[HSE06 ΔSCF on r2SCAN geometries] zinc-blende CdTe (space group F-43m), Cl on Te's site next to Na on Cd's site, charge 0, atom: Te with 3 Cd at 2.79 to 2.81 Å and 1 Na at 3.04 Å, 3.0 Å from the defect (remark: such values missed their lab check, which had only other elements): core-level Te 3d binding-energy shift (relative to the perfect crystal) = -0.39 eV